DFT results

Cs2 F7 K1 Zn2 in I4/mmm was studied in r²SCAN, where its ΔE$_{hull}$ equals 8 meV atom⁻¹, its cohesive energy (E$_{coh}$) equals 3.77 eV/atom and its D$_{calc}$ equals 4.80 g/cc.
Within r2SCAN+U, Cu$_3$RhF$_9$ in Cc, no. 9 is found to have a ΔE$_{hull}$ of 122 meV atom⁻¹ and a D$_{calc}$ of 4.71 g/cc.